[r2SCAN with HSE06 band edges] ordered In₀.₂₅Al₀.₇₅As in No. 215, Cr on the Al site, atomically ordered alloy, each species in equilibrium with its pure elemental phase (remark: not checked against measurements): formation energy with Fermi level in mid gap = 1.75 eV, most stable charge with Fermi level in mid gap = 0.00 e